Simulation summary

Calculations on ThPdAsN [P4/nmm] with DFT (r2SCAN) yield a density ρ of 9.65 g cm⁻³, an E_hull (compound itself excluded from the hull) of -80 meV atom⁻¹, a cohesive energy of 5.74 eV atom⁻¹ and a total density of states (TDOS) at E_F of 0.39 per eV per atom. Calculations on layered double perovskite Cs4MnSb2Cl12 with r²SCAN+U+rVV10 yield a density ρ of 3.58 g cm⁻³ and an E_hull (compound itself excluded from the hull) of -3 meV atom⁻¹. Calculations on triclinic H5As3O10 (triarsenic acid) [P1, triclinic] with DFT (r2SCAN) yield a density ρ of 2.90 g cm⁻³, an E_hull (compound itself excluded from the hull) of 27 meV atom⁻¹ and a cohesive energy of 3.84 eV atom⁻¹. With DFT-PBEsol, we obtain for tetragonal Zr4Ta2N3 [P4mm, tetragonal] a volume per atom of 14.4 Å3/atom. Calculations on orthorhombic Cs2LiNbS4 [Fddd, orthorhombic] with DFT-PBE yield a density ρ of 3.01 g cm⁻³, an E_hull (compound itself excluded from the hull) of -135 meV atom⁻¹ and a cohesive energy of 4.08 eV atom⁻¹. Calculations on rhombohedral La13Rh4Sb9Te4 [R3, rhombohedral] with DFT-PBEsol yield a magnetic moment of 0.00 μ_B/atom. Calculations on rhombohedral YTa2N2 [R-3m, rhombohedral] with DFT (r2SCAN) yield a volume per atom of 13.5 Å3/atom. Calculations on monoclinic Ag7ZrF15 [Cm, monoclinic] with DFT (r2SCAN) yield a calculated band gap of 0.52 eV. Calculations on orthorhombic AgFeF3 [Cmmm, orthorhombic] with r²SCAN+U yield a magnetic moment of 0.00 μ_B/atom. With r²SCAN+U, we obtain for monoclinic KMn2O4 [P2_1/m, monoclinic] an E_f of -2.00 eV atom⁻¹. Calculations on monoclinic PdTh2O5 [C2/m, monoclinic] with DFT (r2SCAN) yield a magnetic moment of 0.00 μ_B/atom. Calculations on Zr2TiNS2 [P63/mmc] with DFT (r2SCAN) yield a magnetic moment of 0.00 μ_B/atom. Calculations on rhombohedral Mo3SeS3 [R-3, rhombohedral] with r²SCAN+rVV10 yield a calculated band gap of 0.00 eV. With r²SCAN+U+rVV10, we obtain for monoclinic Li5V2Mo3O10 [C2/m, monoclinic] a calculated band gap of 1.31 eV. Calculations on tetragonal BaIr2Ge2 [I4/mmm, tetragonal] (spin-restricted) with DFT (r2SCAN) yield a bulk modulus of 78 GPa. With r²SCAN+rVV10, we obtain for monoclinic (H3O)UO2(PO4) [P2_1/c, monoclinic] a density ρ of 4.18 g cm⁻³, an E_hull (compound itself excluded from the hull) of -21 meV atom⁻¹ and a cohesive energy of 5.24 eV atom⁻¹. Calculations on triclinic C3HS5Cl [P1, triclinic] with DFT (r2SCAN) yield a magnetic moment of 0.00 μ_B/atom. Calculations on monoclinic HfCCl [C2/m, monoclinic] with r²SCAN+rVV10 yield a volume per atom of 17.1 Å3/atom. With r²SCAN+rVV10, we obtain for monoclinic La(OH)3·H2O [Cm, monoclinic] a density ρ of 3.61 g cm⁻³, an E_hull (compound itself excluded from the hull) of 31 meV atom⁻¹ and a cohesive energy of 4.51 eV atom⁻¹. Calculations on FeTaO4 [P2/c] with r²SCAN+U yield a largest local moment of 4.02 Bohr magnetons, a magnetization of 0.00 T and an energy gain of the FM state over the most stable alternative spin configuration of -16.2 meV per magnetic atom. When FeTaO4 (P42/mnm) is measured, the ordered moment is 2.96 μB (for Fe, 77 K). With DFT (r2SCAN), we obtain for orthorhombic La6Mn4P4O7 [Pccm, orthorhombic] a volume per atom of 18.4 Å3/atom. Calculations on cubic Tl3TaSe4 (thallium tantalum selenide) [I-43m, cubic] with r²SCAN with spin-orbit coupling yield a Rashba parameter at the conduction band minimum (r2SCAN) of 0.00 eV Å and a ΔE_valley (VBM, r2SCAN) of 0.000 meV. With DFT (r2SCAN), we obtain for cubic NaMn3V4O12 [Im-3, cubic] a magnetic moment of 0.90 μ_B/atom. With hybrid DFT (HSE06), we obtain for Na3LuCl6 [P21/c] a volume per atom of 25.3 Å3/atom.